First-principles data

[HSE] Rb₂K₂CdP₂ (No. 166), (112̄0)-oriented surface, 5.8 Å film: average nearest-neighbor distance ⟨dNN⟩ = 2.890 Å, geometric slab thickness excluding atomic radii = 3.839 Å, minimum nearest-neighbour distance = 2.395 Å
[HSE] HfGeSi₂O₈ (No. 35), (100)-oriented surface, 9.2 Å film: average nearest-neighbor distance ⟨dNN⟩ = 1.776 Å, geometric slab thickness excluding atomic radii = 8.552 Å, minimum nearest-neighbour distance = 1.665 Å
[r²SCAN] LaZnAsN (R3m), (11-20) surface, 7.9 Å film: average nearest-neighbor distance ⟨dNN⟩ = 2.109 Å, geometric slab thickness excluding atomic radii = 6.107 Å, minimum nearest-neighbour distance = 1.859 Å
[GGA-PBEsol] PtNi3 (R-3m), (11-20) surface, 6.5 Å film: average nearest-neighbor distance ⟨dNN⟩ = 2.390 Å, geometric slab thickness excluding atomic radii = 5.332 Å, minimum nearest-neighbour distance = 2.322 Å
[r²SCAN] PdAu₄In (No. 12), (100)-oriented surface, 4.3 Å film: average nearest-neighbor distance ⟨dNN⟩ = 2.862 Å, geometric slab thickness excluding atomic radii = 2.853 Å, minimum nearest-neighbour distance = 2.853 Å
[r²SCAN] YGeBi (No. 63), (001)-oriented surface, 12.4 Å film: average nearest-neighbor distance ⟨dNN⟩ = 2.861 Å, geometric slab thickness excluding atomic radii = 11.15 Å, minimum nearest-neighbour distance = 2.474 Å
[GGA-PBEsol] RhNi₃ (No. 139), (100)-oriented surface, 3.5 Å film: average nearest-neighbor distance ⟨dNN⟩ = 2.397 Å, geometric slab thickness excluding atomic radii = 1.822 Å, minimum nearest-neighbour distance = 2.371 Å
[GGA-PBEsol] Mn3N2, (101) film, about 11 Å thick, with Co for the outermost Mn (remark: doubtful): average nearest-neighbor distance ⟨dNN⟩ = 1.866 Å, thickness between the outermost atoms = 9.158 Å, distance from a substituted site to the nearest host atom in the film = 1.781 Å
[GGA-PBEsol] Ca₃Mg₄Y₂, (0001)-oriented film, about 10 Å thick (on the ordered crystal's own axes), with Na for the outermost Ca: average nearest-neighbor distance ⟨dNN⟩ = 3.223 Å, thickness between the outermost atoms = 9.061 Å, distance from a substituted site to the nearest host atom in the film = 3.251 Å
[r²SCAN] TaTi₂O₆ (No. 136), (001)-oriented surface, 17.9 Å film: average nearest-neighbor distance ⟨dNN⟩ = 1.919 Å, geometric slab thickness excluding atomic radii = 16.45 Å, minimum nearest-neighbour distance = 1.859 Å
[r2SCAN+D3(BJ)] W₂ReS₅Se (No. 8), freestanding sheet, 2 layers: average nearest-neighbor distance ⟨dNN⟩ = 2.397 Å, thickness between the outermost atoms = 9.445 Å, average layer-to-layer distance = 6.221 Å
[HSE06+D3] CdI2-type CaI2 (P-3m1), sheet, 4 layers: average nearest-neighbor distance ⟨dNN⟩ = 3.146 Å, thickness between the outermost atoms = 25.05 Å, average layer-to-layer distance = 7.179 Å
[HSE] RbNa2AuO2 (Pnnm), (010) surface, 10.1 Å film: average nearest-neighbor distance ⟨dNN⟩ = 2.242 Å, geometric slab thickness excluding atomic radii = 9.603 Å, minimum nearest-neighbour distance = 2.001 Å
[HSE06+D3] Zr2Sn3Se10 (C2/m), sheet, 1 layer: average nearest-neighbor distance ⟨dNN⟩ = 2.669 Å, thickness between the outermost atoms = 3.330 Å, length of lattice vector a = 3.794 Å, lattice parameter b = 33.06 Å
[r²SCAN] ordered HgSe₀.₅Te₀.₅ (No. 115), (100)-oriented surface, 15.7 Å film: average nearest-neighbor distance ⟨dNN⟩ = 2.702 Å, geometric slab thickness excluding atomic radii = 14.14 Å, minimum nearest-neighbour distance = 2.598 Å
[r²SCAN] W3Cr2 (P4/mmm), (110) surface, 8.6 Å film: average nearest-neighbor distance ⟨dNN⟩ = 2.541 Å, geometric slab thickness excluding atomic radii = 6.605 Å, minimum nearest-neighbour distance = 2.475 Å